First-principles data

crystal  symmetry  theory  theoretical density [g cm⁻³]  formation energy ΔEcp relative to the most competing phases [meV/atom]
Ca7Ag16MgTe16  P-3m1  HSEsol  6.42  5